Relaxed structures from a DFT study of W on Si's site at the Si core of the basal 90° Shockley partial in SiC (P63mc)

They can include metastable forms and reference structures, such as a clean host or a free molecule. Learned potentials proposed many of the starting structures, and made any amorphous part.

The defect in the dipole's cell (C448Si447W, charge -2), relaxed in r2SCAN:
896
Lattice="19.5304 -20.1947 -1.4829 17.7455 20.1947 1.5496 0 0 12.3107" pbc="T T T"
C 7.012 -2.98 -0.083
Si 5.333 -2.254 -0.097
C 19.107 -17.969 -0.002
Si 20.9 -17.345 -0.014
C 20.987 -15.45 0.004
C 15.698 -15.418 0.018
Si 17.465 -14.8 0.014
Si 22.776 -14.826 0.004
C 17.505 -12.905 0.025
C 22.817 -12.921 0.024
Si 15.739 -12.275 0.029
Si 21.043 -12.285 0.026
Si 26.39 -12.313 0.044
C 10.431 -10.414 0.03
C 15.739 -10.393 0.039
C 21.054 -10.39 0.038
C 26.401 -10.398 0.046
Si 13.964 -9.779 0.04
Si 19.274 -9.758 0.041
Si 24.621 -9.746 0.042
C 8.649 -7.951 0.006
C 24.619 -7.832 0.049
Si 10.422 -7.359 0.039
C 31.817 -5.319 0.043
Si 6.936 -4.854 -0.031
Si 28.199 -4.583 0.043
C 33.742 -2.812 0.027
C 28.199 -2.643 0.032
Si 26.287 -2.096 0.029
Si 31.967 -2.143 0.033
C 13.943 -7.898 0.052
C 19.252 -7.862 0.053
C 29.977 -7.83 0.051
Si 15.698 -7.258 0.057
Si 21.026 -7.227 0.052
Si 26.404 -7.174 0.051
C 10.413 -5.508 0.06
C 15.645 -5.374 0.075
C 20.972 -5.337 0.062
C 26.393 -5.261 0.051
Si 12.14 -4.82 0.08
Si 17.394 -4.726 0.072
Si 22.746 -4.687 0.06
C 12.083 -2.933 0.123
C 17.275 -2.834 0.087
C 22.628 -2.797 0.068
Si 15.482 -2.218 0.106
Si 20.801 -2.183 0.074
C 15.249 -0.333 0.131
C 20.566 -0.301 0.081
Si 18.767 0.324 0.091
Si 28.773 0.548 0.127
Si 10.32 -2.408 0.152
Si 13.425 0.279 0.185
C 9.896 -0.575 0.449
C 8.308 -0.559 1.101
Si 7.89 -2.392 1.442
C 2.933 -0.318 1.432
Si 4.758 0.293 1.377
C 4.939 2.184 1.439
Si 6.777 2.768 1.442
Si 18.244 -17.333 1.541
C 23.659 -15.471 1.538
Si 20.111 -14.812 1.547
Si 7.768 -7.353 1.538
C 7.78 -5.495 1.522
C 4.439 -2.875 1.455
Si 2.713 -2.213 1.464
Si 36.685 0.333 1.541
C 6.821 4.676 1.495
Si 10.432 10.44 1.542
C 15.801 12.31 1.537
C 21.101 12.284 1.536
Si 17.585 12.933 1.533
Si 22.873 12.886 1.536
Si 12.243 12.978 1.535
C 17.646 14.825 1.518
C 22.91 14.764 1.515
Si 14.099 15.489 1.521
Si 19.435 15.453 1.51
C 19.557 17.35 1.483
Si 17.811 17.997 1.493
C 18.333 -15.439 1.55
Si 14.837 -14.774 1.559
C 14.864 -12.888 1.567
C 20.154 -12.912 1.562
C 25.49 -12.946 1.576
Si 13.096 -12.271 1.569
Si 18.385 -12.282 1.566
Si 23.714 -12.294 1.568
C 13.091 -10.402 1.578
C 18.391 -10.392 1.578
C 23.727 -10.39 1.578
Si 11.315 -9.809 1.572
Si 16.615 -9.764 1.581
Si 21.945 -9.752 1.579
Si 27.293 -9.745 1.588
C 11.303 -7.944 1.579
C 16.59 -7.873 1.594
C 21.932 -7.848 1.589
C 27.3 -7.823 1.589
Si 13.055 -7.299 1.593
Si 18.354 -7.241 1.594
Si 23.714 -7.203 1.589
Si 29.086 -7.172 1.59
C 13.019 -5.424 1.615
C 18.297 -5.354 1.607
C 23.676 -5.306 1.595
C 29.104 -5.252 1.586
Si 9.543 -4.919 1.601
Si 14.753 -4.752 1.618
Si 20.058 -4.711 1.603
Si 30.929 -4.655 1.582
Si 25.464 -4.634 1.593
C 14.65 -2.859 1.644
C 19.934 -2.82 1.611
C 31.006 -2.763 1.574
C 25.386 -2.728 1.596
Si 18.128 -2.2 1.623
Si 34.67 -2.183 1.562
Si 23.512 -2.147 1.601
Si 29.201 -2.027 1.576
C 17.911 -0.315 1.632
C 23.232 -0.276 1.606
C 34.891 -0.29 1.554
C 29.709 -0.198 1.559
Si 21.43 0.339 1.611
W 26.547 0.386 1.599
Si 31.446 0.391 1.561
C 10.508 2.085 1.644
C 15.934 2.203 1.63
C 21.247 2.232 1.602
C 31.6 2.286 1.566
C 26.469 2.443 1.584
Si 12.302 2.77 1.638
Si 17.7 2.838 1.612
Si 22.993 2.878 1.593
Si 33.362 2.885 1.561
Si 28.189 3.028 1.573
C 12.236 4.672 1.596
C 17.613 4.728 1.591
C 22.924 4.765 1.582
C 28.202 4.895 1.574
Si 8.627 5.288 1.559
Si 14.021 5.332 1.592
Si 19.381 5.365 1.584
Si 24.676 5.42 1.579
Si 29.96 5.46 1.573
C 8.637 7.219 1.552
C 13.992 7.24 1.571
C 19.339 7.26 1.57
C 24.646 7.298 1.573
C 29.965 7.334 1.578
Si 12.205 7.866 1.565
Si 17.56 7.88 1.569
Si 22.874 7.89 1.569
Si 28.185 7.918 1.577
C 12.209 9.777 1.55
C 17.551 9.772 1.554
C 22.858 9.766 1.558
Si 15.777 10.409 1.551
Si 21.091 10.396 1.552
Si 26.4 10.377 1.566
C 9.558 -3.088 1.663
Si 12.867 -2.26 1.671
Si 16.103 0.309 1.658
C 12.574 -0.377 1.751
Si 10.704 0.185 1.886
Si 7.491 0.207 2.751
C 5.62 -0.36 2.886
Si 6.936 -4.854 3.046
C 7.012 -2.98 2.995
Si 5.333 -2.254 2.981
Si 2.072 0.321 2.982
Si 28.781 0.551 2.986
C 7.685 2.105 2.97
C 2.243 2.213 3.002
Si 4.055 2.826 2.988
Si 5.93 5.333 3.036
Si 22.071 15.422 3.046
C 16.9 17.363 3.038
C 19.106 -17.969 3.076
Si 20.9 -17.346 3.064
C 20.986 -15.451 3.082
C 15.693 -15.423 3.096
Si 17.462 -14.803 3.092
Si 22.776 -14.827 3.082
C 17.503 -12.906 3.103
C 22.817 -12.922 3.102
Si 15.738 -12.276 3.108
Si 21.043 -12.286 3.103
Si 26.39 -12.313 3.121
C 10.431 -10.415 3.108
C 15.739 -10.394 3.118
C 21.054 -10.39 3.115
C 26.401 -10.398 3.124
Si 13.964 -9.779 3.119
Si 19.274 -9.758 3.119
Si 24.621 -9.746 3.12
C 8.649 -7.952 3.083
C 13.943 -7.899 3.13
C 19.253 -7.862 3.13
C 24.619 -7.832 3.127
C 29.977 -7.83 3.133
Si 10.422 -7.359 3.116
Si 15.698 -7.258 3.135
Si 21.026 -7.227 3.13
Si 26.404 -7.175 3.128
C 10.413 -5.508 3.138
C 20.972 -5.337 3.139
C 26.393 -5.261 3.132
C 31.817 -5.319 3.124
Si 17.394 -4.726 3.149
Si 22.746 -4.687 3.135
Si 28.2 -4.585 3.129
C 22.628 -2.797 3.136
C 33.742 -2.812 3.105
C 28.201 -2.647 3.129
Si 20.801 -2.183 3.145
Si 31.967 -2.143 3.107
C 20.567 -0.302 3.145
C 32.263 -0.261 3.103
Si 34.041 0.348 3.098
Si 24.068 0.391 3.148
C 34.212 2.242 3.099
C 23.86 2.272 3.137
C 29.026 2.417 3.112
Si 9.544 2.693 3.136
Si 20.358 2.851 3.138
Si 30.769 2.947 3.108
Si 25.582 2.956 3.126
C 9.528 4.626 3.115
C 14.934 4.711 3.135
C 20.275 4.74 3.124
C 25.555 4.831 3.122
C 30.825 4.828 3.11
Si 11.321 5.298 3.127
Si 16.71 5.354 3.127
Si 22.035 5.381 3.119
Si 27.312 5.463 3.111
C 11.312 7.22 3.106
C 16.671 7.253 3.11
C 21.996 7.269 3.109
C 27.298 7.331 3.115
Si 9.532 7.867 3.092
Si 14.886 7.874 3.108
Si 20.222 7.883 3.106
Si 25.524 7.908 3.111
C 9.539 9.787 3.081
C 14.883 9.772 3.092
C 20.208 9.769 3.094
C 25.512 9.774 3.104
Si 13.106 10.419 3.088
Si 18.44 10.404 3.09
Si 23.74 10.384 3.095
C 13.129 12.328 3.076
C 18.459 12.3 3.075
C 23.74 12.259 3.08
Si 14.92 12.947 3.074
Si 20.235 12.918 3.071
C 14.979 14.841 3.062
C 20.291 14.808 3.052
Si 16.778 15.467 3.055
C 15.645 -5.374 3.152
Si 12.14 -4.82 3.157
C 12.083 -2.934 3.201
C 17.275 -2.834 3.163
Si 10.32 -2.408 3.23
Si 15.482 -2.218 3.182
Si 26.293 -2.101 3.159
C 15.248 -0.333 3.207
Si 18.767 0.324 3.161
C 13.242 2.171 3.187
C 18.601 2.217 3.151
Si 15.018 2.819 3.166
C 25.87 -0.274 3.34
Si 13.425 0.279 3.261
C 9.896 -0.575 3.527
C 8.309 -0.559 4.179
C 4.439 -2.875 4.532
Si 7.89 -2.392 4.52
Si 2.713 -2.213 4.542
C 2.933 -0.318 4.51
Si 4.758 0.293 4.455
C 4.939 2.183 4.517
Si 6.777 2.768 4.519
Si 18.239 -17.335 4.618
C 23.658 -15.472 4.616
C 18.33 -15.441 4.628
Si 14.829 -14.782 4.636
Si 20.109 -14.813 4.624
C 14.859 -12.894 4.644
C 20.153 -12.913 4.639
Si 13.091 -12.277 4.647
Si 18.384 -12.283 4.644
Si 23.713 -12.294 4.645
Si 11.314 -9.81 4.65
Si 7.768 -7.353 4.616
C 7.78 -5.495 4.6
Si 34.668 -2.182 4.64
Si 29.207 -2.034 4.645
C 34.887 -0.29 4.636
C 29.597 -0.179 4.584
Si 36.682 0.333 4.621
Si 31.384 0.386 4.617
C 31.589 2.277 4.643
Si 33.355 2.879 4.639
Si 28.169 3.008 4.649
C 6.821 4.676 4.573
Si 8.627 5.288 4.636
Si 29.949 5.445 4.649
C 8.637 7.219 4.63
C 13.992 7.24 4.649
C 19.339 7.26 4.647
C 24.643 7.303 4.649
Si 12.205 7.866 4.643
Si 17.56 7.88 4.646
Si 22.872 7.892 4.646
C 12.209 9.777 4.628
C 17.551 9.772 4.632
C 22.857 9.767 4.636
Si 10.432 10.44 4.621
Si 15.777 10.409 4.629
Si 21.091 10.396 4.63
Si 26.399 10.377 4.644
C 15.801 12.31 4.615
C 21.101 12.284 4.614
Si 17.585 12.933 4.611
Si 22.873 12.886 4.614
Si 12.243 12.978 4.614
C 17.646 14.825 4.596
C 22.91 14.764 4.593
Si 14.1 15.489 4.6
Si 19.435 15.453 4.588
C 19.557 17.35 4.561
Si 17.811 17.997 4.572
C 18.011 19.892 4.559
C 25.49 -12.946 4.653
C 13.09 -10.406 4.654
C 18.391 -10.393 4.655
C 23.727 -10.39 4.656
Si 16.615 -9.765 4.659
Si 21.944 -9.753 4.657
Si 27.293 -9.745 4.666
C 11.303 -7.945 4.656
C 16.59 -7.874 4.671
C 21.929 -7.852 4.667
C 27.299 -7.823 4.667
Si 13.055 -7.299 4.67
Si 18.354 -7.241 4.672
Si 23.709 -7.208 4.667
Si 29.084 -7.17 4.672
C 13.02 -5.424 4.692
C 18.296 -5.354 4.684
C 23.666 -5.316 4.672
C 29.1 -5.248 4.672
Si 9.543 -4.919 4.678
Si 14.753 -4.752 4.696
Si 20.057 -4.71 4.679
Si 25.45 -4.65 4.675
Si 30.926 -4.654 4.662
C 9.558 -3.088 4.741
C 14.65 -2.859 4.721
C 19.933 -2.819 4.684
C 25.354 -2.767 4.679
C 31.004 -2.758 4.653
Si 12.868 -2.26 4.748
Si 18.127 -2.199 4.698
Si 23.497 -2.149 4.674
C 17.909 -0.315 4.704
C 23.196 -0.275 4.673
Si 16.102 0.309 4.732
Si 21.41 0.339 4.681
C 10.508 2.085 4.722
C 15.933 2.203 4.707
C 21.241 2.233 4.677
C 26.425 2.381 4.682
Si 12.303 2.77 4.715
Si 17.699 2.838 4.688
Si 22.985 2.879 4.672
C 12.236 4.672 4.674
C 17.613 4.728 4.668
C 22.919 4.767 4.66
C 28.18 4.868 4.651
Si 14.021 5.332 4.669
Si 19.381 5.365 4.661
Si 24.67 5.427 4.656
C 29.957 7.321 4.655
Si 28.181 7.916 4.655
C 12.574 -0.377 4.829
Si 26.624 0.518 4.874
Si 10.704 0.185 4.964
Si 7.491 0.207 5.828
C 5.62 -0.36 5.963
C 7.685 2.105 6.048
Si 20.898 -17.346 6.141
Si 6.936 -4.854 6.124
C 7.012 -2.98 6.072
Si 5.334 -2.254 6.059
Si 2.071 0.321 6.061
Si 28.757 0.531 6.139
C 2.242 2.213 6.08
Si 4.054 2.826 6.066
Si 5.93 5.333 6.114
Si 20.235 12.919 6.149
C 14.979 14.841 6.141
C 20.291 14.808 6.13
Si 22.071 15.422 6.124
Si 16.778 15.468 6.133
C 16.899 17.364 6.116
C 19.103 -17.97 6.153
C 20.985 -15.452 6.159
C 15.69 -15.425 6.173
Si 17.459 -14.804 6.17
Si 22.776 -14.827 6.159
C 17.501 -12.908 6.181
C 22.816 -12.922 6.18
Si 15.735 -12.279 6.185
Si 21.042 -12.286 6.181
Si 26.39 -12.313 6.199
C 10.43 -10.417 6.185
C 15.738 -10.396 6.195
C 21.054 -10.392 6.193
C 26.401 -10.399 6.202
Si 13.964 -9.781 6.195
Si 19.274 -9.759 6.196
Si 24.621 -9.746 6.198
C 8.649 -7.952 6.161
C 13.943 -7.9 6.207
C 19.251 -7.863 6.208
C 24.617 -7.833 6.205
C 29.977 -7.829 6.211
Si 10.422 -7.359 6.194
Si 15.698 -7.258 6.212
Si 21.024 -7.228 6.207
Si 26.403 -7.176 6.207
C 10.413 -5.508 6.216
C 15.645 -5.374 6.23
C 20.968 -5.338 6.216
C 26.387 -5.265 6.211
C 31.816 -5.318 6.201
Si 12.14 -4.819 6.235
Si 17.394 -4.726 6.227
Si 22.74 -4.689 6.212
Si 28.18 -4.563 6.203
C 17.277 -2.833 6.24
C 22.616 -2.799 6.212
C 33.737 -2.81 6.183
C 28.165 -2.593 6.196
Si 20.793 -2.182 6.222
Si 26.199 -2.063 6.225
Si 31.96 -2.143 6.187
C 20.55 -0.301 6.22
C 32.221 -0.259 6.168
Si 18.758 0.323 6.237
Si 34.017 0.349 6.169
Si 23.99 0.364 6.237
C 18.596 2.217 6.228
C 34.205 2.24 6.176
C 23.847 2.263 6.212
C 29.001 2.393 6.188
Si 9.544 2.693 6.214
Si 15.018 2.819 6.243
Si 20.352 2.852 6.216
Si 30.754 2.931 6.185
Si 25.562 2.965 6.211
C 9.528 4.626 6.193
C 14.934 4.711 6.212
C 20.272 4.741 6.201
C 25.541 4.835 6.197
C 30.812 4.814 6.188
Si 11.321 5.297 6.204
Si 16.71 5.354 6.204
Si 22.032 5.383 6.197
Si 27.302 5.456 6.192
C 11.312 7.22 6.184
C 16.671 7.253 6.187
C 21.995 7.271 6.187
C 27.295 7.325 6.193
Si 9.532 7.867 6.17
Si 14.886 7.874 6.185
Si 20.221 7.884 6.184
Si 25.522 7.907 6.188
C 9.539 9.786 6.16
C 14.884 9.772 6.17
C 20.208 9.769 6.171
C 25.512 9.773 6.182
Si 13.106 10.418 6.166
Si 18.439 10.405 6.168
Si 23.74 10.384 6.173
C 13.129 12.327 6.155
C 18.459 12.3 6.153
C 23.74 12.259 6.157
Si 14.92 12.947 6.152
C 12.083 -2.933 6.279
Si 10.32 -2.408 6.308
Si 15.483 -2.218 6.26
C 15.25 -0.333 6.284
C 25.721 -0.239 6.289
Si 13.426 0.279 6.339
C 13.242 2.171 6.265
C 9.896 -0.575 6.604
C 8.309 -0.559 7.257
Si 4.758 0.292 7.532
C 4.439 -2.875 7.61
Si 7.891 -2.392 7.597
Si 2.713 -2.213 7.62
C 2.933 -0.318 7.587
C 4.939 2.183 7.595
Si 6.777 2.768 7.597
C 19.556 17.35 7.639
Si 17.81 17.997 7.65
C 18.008 19.892 7.638
Si 18.239 -17.335 7.695
C 23.658 -15.472 7.693
C 18.33 -15.441 7.705
Si 14.828 -14.783 7.714
Si 20.109 -14.813 7.701
C 14.859 -12.895 7.722
C 20.153 -12.913 7.717
C 25.49 -12.946 7.731
Si 13.091 -12.277 7.724
Si 18.383 -12.283 7.721
Si 23.713 -12.294 7.723
C 13.09 -10.406 7.731
C 18.39 -10.393 7.733
C 23.726 -10.391 7.734
Si 11.314 -9.81 7.727
Si 16.615 -9.765 7.735
Si 21.943 -9.754 7.734
Si 27.293 -9.746 7.744
C 11.303 -7.945 7.733
C 16.59 -7.874 7.748
C 21.928 -7.852 7.744
C 27.299 -7.824 7.744
Si 7.768 -7.353 7.694
Si 13.055 -7.299 7.747
Si 18.354 -7.241 7.749
Si 23.708 -7.208 7.744
Si 29.081 -7.164 7.746
C 7.781 -5.495 7.677
C 29.094 -5.234 7.742
Si 30.923 -4.652 7.738
Si 25.444 -4.647 7.749
C 30.997 -2.759 7.729
Si 34.664 -2.182 7.718
Si 29.195 -2.027 7.731
C 34.87 -0.289 7.709
C 29.608 -0.184 7.713
Si 36.674 0.333 7.696
Si 31.383 0.379 7.716
C 31.583 2.273 7.722
C 26.409 2.39 7.743
Si 22.978 2.877 7.748
Si 33.35 2.877 7.717
Si 28.153 2.994 7.731
C 6.821 4.676 7.651
C 17.612 4.728 7.746
C 22.915 4.766 7.737
C 28.175 4.86 7.73
Si 8.627 5.288 7.714
Si 14.021 5.332 7.747
Si 19.38 5.365 7.739
Si 24.665 5.428 7.734
Si 29.943 5.439 7.729
C 8.637 7.218 7.708
C 13.993 7.239 7.727
C 19.339 7.26 7.725
C 24.641 7.303 7.728
C 29.955 7.317 7.734
Si 12.205 7.866 7.721
Si 17.56 7.88 7.724
Si 22.871 7.893 7.724
Si 28.18 7.914 7.733
C 12.208 9.777 7.706
C 17.551 9.772 7.709
C 22.857 9.768 7.713
Si 10.431 10.44 7.699
Si 15.777 10.409 7.706
Si 21.09 10.397 7.708
Si 26.399 10.376 7.721
C 15.802 12.31 7.693
C 21.101 12.284 7.691
Si 17.585 12.933 7.689
Si 22.873 12.886 7.691
Si 12.243 12.978 7.692
C 17.646 14.825 7.674
C 22.91 14.764 7.67
Si 14.098 15.49 7.678
Si 19.435 15.453 7.665
C 13.02 -5.423 7.769
C 18.295 -5.353 7.762
C 23.662 -5.315 7.751
Si 9.543 -4.919 7.756
Si 14.754 -4.752 7.773
Si 20.057 -4.71 7.758
C 9.558 -3.088 7.819
C 14.651 -2.858 7.799
C 19.933 -2.818 7.766
C 25.331 -2.764 7.751
Si 12.868 -2.26 7.826
Si 18.127 -2.199 7.778
Si 23.473 -2.149 7.756
C 17.909 -0.314 7.786
C 23.135 -0.282 7.759
Si 16.102 0.309 7.812
Si 21.378 0.337 7.764
Si 26.586 0.507 7.776
C 10.509 2.085 7.799
C 15.933 2.203 7.785
C 21.231 2.233 7.756
Si 12.303 2.77 7.793
Si 17.698 2.838 7.767
C 12.236 4.672 7.751
C 12.575 -0.377 7.907
Si 10.705 0.185 8.042
Si 7.491 0.207 8.906
C 5.62 -0.36 9.041
C 7.012 -2.98 9.15
Si 5.334 -2.254 9.136
Si 2.071 0.321 9.136
C 7.685 2.105 9.125
Si 4.054 2.826 9.143
C 19.106 -17.969 9.229
Si 20.899 -17.346 9.218
C 20.986 -15.451 9.236
Si 17.462 -14.803 9.247
Si 22.776 -14.827 9.236
C 8.649 -7.952 9.239
Si 6.936 -4.854 9.202
C 25.707 -0.24 9.241
C 2.242 2.213 9.156
Si 5.93 5.333 9.191
Si 9.532 7.866 9.247
C 9.539 9.785 9.237
C 14.884 9.772 9.248
C 20.208 9.769 9.249
Si 13.106 10.419 9.243
Si 18.439 10.405 9.246
C 13.13 12.328 9.232
C 18.459 12.3 9.23
C 23.74 12.259 9.235
Si 14.92 12.948 9.229
Si 20.235 12.919 9.227
C 14.978 14.842 9.217
C 20.291 14.808 9.208
Si 22.071 15.422 9.201
Si 16.777 15.468 9.21
C 16.896 17.365 9.193
C 15.693 -15.423 9.25
C 17.503 -12.907 9.258
C 22.817 -12.922 9.257
Si 15.738 -12.277 9.261
Si 21.042 -12.286 9.258
Si 26.39 -12.313 9.277
C 10.431 -10.415 9.262
C 15.739 -10.394 9.271
C 21.053 -10.391 9.271
C 26.401 -10.399 9.28
Si 13.964 -9.779 9.272
Si 19.273 -9.759 9.274
Si 24.621 -9.746 9.275
C 13.943 -7.898 9.284
C 19.251 -7.863 9.286
C 24.617 -7.833 9.282
C 29.976 -7.829 9.284
Si 10.422 -7.359 9.271
Si 15.698 -7.258 9.29
Si 21.024 -7.228 9.285
Si 26.403 -7.176 9.283
C 10.413 -5.508 9.293
C 15.645 -5.373 9.308
C 20.968 -5.338 9.295
C 26.386 -5.265 9.283
C 31.816 -5.318 9.276
Si 12.14 -4.82 9.312
Si 17.395 -4.725 9.305
Si 22.74 -4.689 9.293
Si 28.18 -4.562 9.281
C 17.277 -2.833 9.32
C 22.615 -2.799 9.301
C 33.737 -2.81 9.26
C 28.164 -2.591 9.276
Si 15.483 -2.218 9.338
Si 20.793 -2.182 9.307
Si 26.197 -2.06 9.277
Si 31.96 -2.143 9.265
C 20.548 -0.301 9.314
C 32.219 -0.26 9.264
Si 18.758 0.323 9.324
Si 34.016 0.349 9.253
Si 23.983 0.365 9.283
Si 28.735 0.526 9.285
C 13.243 2.171 9.343
C 18.596 2.217 9.308
C 34.205 2.24 9.253
C 23.845 2.264 9.285
C 28.998 2.39 9.266
Si 9.544 2.693 9.291
Si 15.018 2.818 9.322
Si 20.352 2.852 9.296
Si 30.751 2.928 9.263
Si 25.56 2.965 9.275
C 9.528 4.626 9.27
C 14.934 4.711 9.29
C 20.272 4.741 9.281
C 25.54 4.835 9.273
C 30.811 4.812 9.266
Si 11.321 5.297 9.282
Si 16.71 5.354 9.283
Si 22.032 5.383 9.275
Si 27.302 5.455 9.27
C 11.312 7.219 9.261
C 16.671 7.253 9.265
C 21.995 7.271 9.265
C 27.295 7.325 9.27
Si 14.886 7.874 9.263
Si 20.221 7.884 9.262
Si 25.522 7.907 9.267
C 25.512 9.773 9.26
Si 23.74 10.384 9.251
C 12.084 -2.933 9.356
Si 10.32 -2.408 9.385
C 15.251 -0.332 9.364
Si 13.426 0.279 9.417
C 9.896 -0.575 9.682
C 8.309 -0.559 10.334
Si 4.758 0.293 10.609
C 4.439 -2.875 10.687
Si 7.891 -2.392 10.675
Si 2.713 -2.213 10.697
C 2.932 -0.318 10.664
Si 26.619 0.514 10.659
C 4.939 2.183 10.672
Si 6.777 2.768 10.675
C 6.821 4.676 10.728
C 22.91 14.764 10.748
Si 19.435 15.453 10.743
C 19.556 17.35 10.716
Si 17.81 17.997 10.726
C 18.008 19.892 10.711
Si 18.244 -17.333 10.772
C 23.659 -15.471 10.771
C 18.333 -15.439 10.782
Si 14.836 -14.775 10.791
Si 20.111 -14.812 10.779
C 14.864 -12.888 10.799
C 20.154 -12.912 10.795
C 25.49 -12.946 10.809
Si 13.095 -12.271 10.8
Si 18.384 -12.282 10.798
Si 23.713 -12.294 10.8
C 13.091 -10.402 10.807
C 18.391 -10.392 10.81
C 23.727 -10.39 10.811
Si 11.315 -9.809 10.804
Si 16.615 -9.764 10.813
Si 21.943 -9.753 10.812
Si 27.293 -9.745 10.821
C 11.303 -7.944 10.811
C 16.59 -7.873 10.826
C 21.929 -7.852 10.822
C 27.299 -7.823 10.821
Si 7.768 -7.353 10.771
Si 13.055 -7.299 10.825
Si 18.354 -7.241 10.827
Si 23.709 -7.208 10.822
Si 29.084 -7.169 10.82
C 7.78 -5.495 10.755
C 13.02 -5.423 10.847
C 18.296 -5.353 10.841
C 23.665 -5.316 10.829
C 29.1 -5.247 10.813
Si 9.543 -4.919 10.834
Si 20.057 -4.71 10.838
Si 30.926 -4.654 10.814
Si 25.45 -4.65 10.821
C 19.933 -2.819 10.848
C 25.352 -2.768 10.823
C 31.003 -2.758 10.805
Si 34.668 -2.183 10.795
Si 23.495 -2.149 10.838
Si 29.206 -2.032 10.817
C 23.184 -0.276 10.845
C 34.886 -0.29 10.782
C 29.597 -0.179 10.843
Si 21.404 0.339 10.849
Si 36.681 0.333 10.771
Si 31.382 0.384 10.816
C 21.239 2.233 10.835
C 31.588 2.276 10.8
C 26.42 2.384 10.803
Si 17.699 2.838 10.847
Si 22.984 2.879 10.825
Si 33.354 2.878 10.794
Si 28.165 3.004 10.81
C 12.236 4.672 10.829
C 17.613 4.728 10.825
C 22.919 4.767 10.815
C 28.179 4.867 10.808
Si 8.627 5.288 10.792
Si 14.021 5.332 10.825
Si 19.381 5.365 10.818
Si 24.67 5.428 10.812
Si 29.947 5.443 10.808
C 8.637 7.218 10.785
C 13.992 7.24 10.805
C 19.339 7.26 10.804
C 24.643 7.303 10.807
C 29.957 7.321 10.812
Si 12.205 7.866 10.798
Si 17.56 7.88 10.802
Si 22.872 7.892 10.802
Si 28.181 7.916 10.81
C 12.208 9.777 10.783
C 17.551 9.772 10.787
C 22.857 9.768 10.791
Si 10.431 10.44 10.775
Si 15.778 10.409 10.784
Si 21.091 10.396 10.786
Si 26.399 10.377 10.799
C 15.802 12.31 10.77
C 21.101 12.284 10.769
Si 17.585 12.933 10.766
Si 22.873 12.886 10.769
Si 12.243 12.978 10.768
C 17.646 14.825 10.751
Si 14.098 15.49 10.755
Si 14.754 -4.752 10.851
C 9.558 -3.088 10.896
C 14.651 -2.858 10.877
Si 12.868 -2.26 10.904
Si 18.127 -2.199 10.859
C 17.91 -0.315 10.869
Si 16.103 0.309 10.893
C 10.508 2.085 10.877
C 15.933 2.203 10.864
Si 12.303 2.77 10.871
C 12.575 -0.377 10.984
Si 10.704 0.185 11.119
Si 7.491 0.207 11.984
C 5.62 -0.36 12.118
C 25.841 -0.276 12.18
Si 2.072 0.321 12.214
C 7.685 2.105 12.203
C 2.243 2.213 12.234
Si 4.055 2.826 12.22
C 32.264 -0.261 12.331
Si 34.041 0.348 12.325
C 34.212 2.241 12.33
C 29.023 2.414 12.342
Si 30.767 2.945 12.338
C 9.528 4.626 12.348
C 25.553 4.833 12.348
C 30.824 4.827 12.344
Si 5.93 5.333 12.269
C 11.311 7.22 12.339
C 16.671 7.253 12.343
C 21.996 7.27 12.343
C 27.298 7.33 12.348
Si 9.532 7.867 12.325
Si 14.886 7.874 12.341
Si 20.222 7.883 12.34
Si 25.524 7.908 12.345
C 9.539 9.786 12.314
C 14.884 9.772 12.325
C 20.208 9.769 12.327
C 25.512 9.774 12.338
Si 13.106 10.418 12.32
Si 18.44 10.404 12.323
Si 23.74 10.384 12.329
C 13.129 12.327 12.309
C 18.459 12.3 12.308
C 23.74 12.259 12.313
Si 14.92 12.947 12.307
Si 20.235 12.918 12.305
C 14.978 14.841 12.294
C 20.291 14.808 12.285
Si 22.071 15.422 12.279
Si 16.778 15.467 12.288
C 16.898 17.364 12.27
Si 24.057 0.39 12.366
C 13.242 2.171 12.421
C 18.6 2.217 12.386
C 23.857 2.272 12.36
Si 9.544 2.693 12.369
Si 15.018 2.819 12.399
Si 20.357 2.851 12.375
Si 25.579 2.958 12.356
C 14.934 4.711 12.368
C 20.275 4.74 12.359
Si 11.32 5.297 12.359
Si 16.71 5.354 12.361
Si 22.035 5.381 12.353
Si 27.312 5.462 12.35
C 18.011 19.892 13.789
